Computed values

the (100) CaNi3Sb2 surface (C2/m, no. 12) (21.3 Å thin film) was studied in LDA, where its density of states within about 0.2 eV of the Fermi level equals 0.723 states/eV per atom.